DFT results

When an In atom (bonded to 6 O; 3.30 Å from the defect) at interstitial H (charge -1; as H on metal; nearest metals Ga at 1.6 Å, In at 2.9 Å, In at 3.1 Å, Zn at 3.2 Å and In at 3.3 Å) in amorphous multicomponent oxide with In, Ga and Zn cations in a mole ratio of 10:1:1 is calculated with HSE06 on r²SCAN geometries (remark: such values missed their lab check, which had only other elements; a learned potential made the glass; the structure isn't a minimum in HSE06; usually not the lowest form at this charge), the indium-115 quadrupolar coupling C_Q is -229 MHz.
We ran LAK on r²SCAN geometries on an In atom (bonded to 5 O; 3.19 Å from the defect) at an O vacancy (charge +2; the missing O was bonded to 2 In, 1 Ga and 1 Zn; nearest metals In at 2.1 Å, Ga at 2.2 Å, In at 2.3 Å, Zn at 2.6 Å and In at 3.2 Å) in amorphous multicomponent oxide with In, Ga and Zn cations in a mole ratio of 2:3:1 (remark: such values missed their lab check, which had only other elements; a learned potential made the glass) and found that its indium-115 quadrupolar coupling C_Q is 239 MHz.
We ran LAK on r²SCAN geometries on an In atom (neighbours O at 2.11, 2.11, 2.15, 2.21 and 2.55 Å; H at 1.79 Å; nearest metal Ga at 3.10 Å; 1.79 Å from the defect) at interstitial H (charge -1; as H on metal; nearest metals In at 1.8 Å, In at 1.8 Å, Ga at 3.0 Å, Ga at 3.1 Å and In at 3.3 Å) in amorphous In-Ga oxide (In:Ga = 2:1) (remark: such values missed their lab check, which had only other elements; a learned potential made the glass; usually not the lowest form at this charge) and found that its indium-115 quadrupolar coupling C_Q is 295 MHz and its quadrupolar asymmetry parameter η_Q is 0.60.
We ran r2SCAN on an In atom (bonded to 5 O; 3.15 Å from the defect) at interstitial H (charge -1; as H on metal; nearest metals Zn at 1.7 Å, In at 1.9 Å, In at 2.3 Å, In at 3.1 Å and In at 3.4 Å) in amorphous oxide of In and Zn in the atomic ratio 5:1 (remark: such values missed their lab check, which had only other elements; a learned potential made the glass; usually not the lowest form at this charge) and found that its indium-115 quadrupolar coupling C_Q is 146 MHz and its quadrupolar asymmetry parameter η_Q is 0.58.
We ran LAK on r²SCAN geometries on an In atom (bonded to 5 O at 2.07 to 2.28 Å) in amorphous multicomponent oxide with In, Ga and Zn cations in a mole ratio of 5:1:6 (melt-quench model no. 6, without defects) (remark: such values missed their lab check, which had only other elements; a learned potential made the glass) and found that its indium-115 quadrupolar coupling C_Q is 280 MHz.
We ran r2SCAN on an In atom (bonded to 5 O; 3.56 Å from the defect) at an O vacancy holding two H (charge +2; as one H on metal and a hydroxyl; the missing O was bonded to 3 In and 1 Zn; nearest metals In at 2.1 Å, In at 2.1 Å, In at 2.6 Å, Zn at 2.9 Å and In at 3.2 Å) in amorphous oxide of In and Zn in the atomic ratio 2:1 (remark: such values missed their lab check, which had only other elements; a learned potential made the glass) and found that its indium-115 quadrupolar coupling C_Q is 257 MHz and its quadrupolar asymmetry parameter η_Q is 0.88.
We ran r2SCAN on an In atom (bonded to 5 O and 1 H; to 6 O without the defect; 2.02 Å from the defect) at interstitial H (charge -1; as H on metal; nearest metals Zn at 1.8 Å, In at 2.0 Å, In at 2.1 Å, Zn at 2.9 Å and Zn at 2.9 Å) in amorphous In-Zn oxide (In:Zn = 1:2) (remark: such values missed their lab check, which had only other elements; a learned potential made the glass; usually not the lowest form at this charge; includes a lasting rearrangement of the glass) and found that its indium-115 quadrupolar coupling C_Q is -182 MHz and its quadrupolar asymmetry parameter η_Q is 0.15.
We ran HSE06 on r²SCAN geometries on an In atom (bonded to 5 O; 3.28 Å from the defect) at an O vacancy (charge 0; the missing O was bonded to 2 In, 1 Ga and 1 Zn; nearest metals In at 1.7 Å, In at 1.9 Å, Zn at 2.6 Å, Ga at 3.2 Å and Ga at 3.3 Å) in amorphous multicomponent oxide with In, Ga and Zn cations in a mole ratio of 5:1:3 (remark: such values missed their lab check, which had only other elements; a learned potential made the glass) and found that its indium-115 quadrupolar coupling C_Q is 214 MHz.
When an In atom (bonded to 5 O; 2.61 Å from the defect) at an O vacancy (charge +2; the missing O was bonded to 3 In and 1 Ga; nearest metals In at 2.0 Å, In at 2.0 Å, Ga at 2.2 Å, In at 2.6 Å and Ga at 3.7 Å) in amorphous oxide of In and Ga in the atomic ratio 3:1 is calculated with LAK on r²SCAN geometries (remark: such values missed their lab check, which had only other elements; a learned potential made the glass), the indium-115 quadrupolar coupling C_Q is -149 MHz.
When an In atom (bonded to 5 O; 3.69 Å from the defect) at an O vacancy holding one H (charge +1; as H on metal; the missing O was bonded to 4 Zn; nearest metals Zn at 1.9 Å, Zn at 2.0 Å, Zn at 2.1 Å, Zn at 2.1 Å and Zn at 3.5 Å) in amorphous oxide of In and Zn in the atomic ratio 1:5 is calculated with HSE06 on r²SCAN geometries (remark: such values missed their lab check, which had only other elements; a learned potential made the glass), the indium-115 quadrupolar coupling C_Q is 252 MHz.
We ran r2SCAN on an In atom (bonded to 4 O; to 5 O without the defect; 2.12 Å from the defect) at an O vacancy (charge 0; the missing O was bonded to 3 In and 1 Zn; nearest metals Zn at 1.5 Å, In at 2.1 Å, In at 2.1 Å, In at 2.6 Å and In at 3.5 Å) in amorphous multicomponent oxide with In, Ga and Zn cations in a mole ratio of 2:1:1 (remark: such values missed their lab check, which had only other elements; a learned potential made the glass; it may ionize in a larger cell) and found that its indium-115 quadrupolar coupling C_Q is 240 MHz and its quadrupolar asymmetry parameter η_Q is 0.48.
We ran r²SCAN with semicore states on an In atom (bonded to 6 O at 2.08 to 2.59 Å) in amorphous multicomponent oxide with In, Ga and Zn cations in a mole ratio of 3:1:1 (melt-quench model no. 8, without defects) (remark: such values missed their lab check, which had only other elements; a learned potential made the glass) and found that its indium-115 quadrupolar coupling C_Q is 244 MHz.
We ran LAK on r²SCAN geometries on an In atom (bonded to 6 O at 2.10 to 2.22 Å) in amorphous oxide of In and Ga in the atomic ratio 1:2 (melt-quench model no. 6, without defects) (remark: such values missed their lab check, which had only other elements; a learned potential made the glass) and found that its indium-115 quadrupolar coupling C_Q is 125 MHz.
We ran r²SCAN with semicore states on an In atom (bonded to 6 O at 2.07 to 2.27 Å) in amorphous In2O3 (defect-free, quenched sample 7) (remark: such values missed their lab check, which had only other elements; a learned potential made the glass) and found that its indium-115 quadrupolar coupling C_Q is 99 MHz.
We ran LAK on r²SCAN geometries on an In atom (bonded to 5 O; 2.26 Å from the defect) at an O vacancy holding one H (charge +1; as H on metal; the missing O was bonded to 4 In; nearest metals In at 2.1 Å, In at 2.2 Å, In at 2.3 Å, In at 2.8 Å and In at 3.8 Å) in amorphous multicomponent oxide with In, Ga and Zn cations in a mole ratio of 4:1:1 (remark: such values missed their lab check, which had only other elements; a learned potential made the glass) and found that its indium-115 quadrupolar coupling C_Q is 249 MHz.
We ran LAK on r²SCAN geometries on an In atom (bonded to 5 O; 2.70 Å from the defect) at interstitial H (charge -1; as a hydroxyl; nearest metals Zn at 2.1 Å, Zn at 2.3 Å, Zn at 2.4 Å, In at 2.5 Å and In at 2.7 Å) in amorphous multicomponent oxide with In, Ga and Zn cations in a mole ratio of 2:1:3 (remark: such values missed their lab check, which had only other elements; a learned potential made the glass; the structure isn't a minimum in HSE06; metals trap two of the electrons, and in HSE06 such forms are almost never as stable as charge +1; includes a lasting rearrangement of the glass) and found that its indium-115 quadrupolar coupling C_Q is 135 MHz.
We ran r2SCAN on an In atom (bonded to 6 O; 3.75 Å from the defect) at interstitial H (charge +1; as a hydroxyl; nearest metals Ga at 2.5 Å, In at 2.6 Å, In at 2.8 Å, In at 3.1 Å and In at 3.3 Å) in amorphous In-Ga-Zn oxide (In:Ga:Zn = 3:2:1) (remark: such values missed their lab check, which had only other elements; a learned potential made the glass) and found that its indium-115 quadrupolar coupling C_Q is -244 MHz and its quadrupolar asymmetry parameter η_Q is 0.41.
We ran LAK on r²SCAN geometries on an In atom (bonded to 5 O; 3.55 Å from the defect) at an O vacancy with one H 3.9 Å away (charge -1; as H on metal; the missing O was bonded to 1 In, 2 Ga and 1 Zn; the metals nearest to the vacant site are Ga at 1.8 Å, In at 2.0 Å, In at 2.2 Å, Zn at 2.5 Å and In at 3.2 Å) in amorphous multicomponent oxide with In, Ga and Zn cations in a mole ratio of 1:2:1 (remark: such values missed their lab check, which had only other elements; a learned potential made the glass; the structure isn't a minimum in HSE06; metals trap two of the electrons, and in HSE06 such forms are almost never as stable as charge +1) and found that its indium-115 quadrupolar coupling C_Q is 310 MHz.
When an In atom (with a share of the trapped electrons; neighbours O at 2.20, 2.28, 2.29 and 2.38 Å; H at 1.83 Å; nearest metal Ga at 2.63 Å; 1.83 Å from the defect) at an O vacancy with one H 2.8 Å away (charge -1; as H on metal; the missing O was bonded to 1 In, 1 Ga and 2 Zn; the metals nearest to the vacant site are Ga at 1.5 Å, In at 1.8 Å, Zn at 2.7 Å, Zn at 2.9 Å and Zn at 3.0 Å) in amorphous multicomponent oxide with In, Ga and Zn cations in a mole ratio of 3:1:2 is calculated with r2SCAN (remark: such values missed their lab check, which had only other elements; a learned potential made the glass; it may ionize in a larger cell; metals trap two of the electrons, and in HSE06 such forms are almost never as stable as charge +1), the indium-115 quadrupolar coupling C_Q is -360 MHz and the quadrupolar asymmetry parameter η_Q is 0.52.
When an In atom (neighbours O at 2.12, 2.14, 2.15 and 2.23 Å; H at 1.80 Å; nearest metal In at 3.24 Å; 1.8 Å from the defect) at an O vacancy holding two H (charge 0; as two H on metals; the missing O was bonded to 2 In and 2 Ga; nearest metals Ga at 2.2 Å, Ga at 2.2 Å, In at 2.3 Å, In at 2.8 Å and In at 3.4 Å) in amorphous oxide of In and Ga in the atomic ratio 1:1 is calculated with HSE06 on r²SCAN geometries (remark: such values missed their lab check, which had only other elements; a learned potential made the glass), the indium-115 quadrupolar coupling C_Q is 280 MHz and the quadrupolar asymmetry parameter η_Q is 0.80.
When an In atom (bonded to 6 O; to 5 O without the defect; 3.02 Å from the defect) at interstitial H (charge +1; as a hydroxyl; nearest metals In at 2.6 Å, Zn at 2.7 Å, In at 2.7 Å, Ga at 2.7 Å and In at 3.0 Å) in amorphous multicomponent oxide with In, Ga and Zn cations in a mole ratio of 2:1:2 is calculated with HSE06 on r²SCAN geometries (remark: such values missed their lab check, which had only other elements; a learned potential made the glass), the indium-115 quadrupolar coupling C_Q is -356 MHz.
When an In atom (bonded to 5 O at 2.08 to 2.19 Å) in amorphous oxide of In and Zn in the atomic ratio 1:1 (melt-quench model no. 5, without defects) is calculated with LAK on r²SCAN geometries (remark: such values missed their lab check, which had only other elements; a learned potential made the glass), the indium-115 quadrupolar coupling C_Q is 175 MHz.